Calculated properties

wurtzite GaSb in P63mc
functional: GGA-PBEsol
B_0: 51 GPa
experiment: GaSb (zincblende, F-43m): bulk modulus = 56.3 GPa